Simulation summary

The band of the O-H stretch of weakly hydrogen-bonded OH bonded to Si (the lower in wavenumber of 2 such; one mode per cell) at the reacting site before the step O-HfI3* + H → O-HfI2* + HI (earlier: HfI4 binds at O-H and loses I as HI) on α-cristobalite SiO2(101) with 4.9 single silanols per nm² (1.6 nm² cell) was studied in r2SCAN+rVV10 (remark: such values missed their lab check in r2SCAN+rVV10; rough for a hydrogen-bonded group), where its fundamental frequency in the Morse oscillator model equals 3393 cm^-1.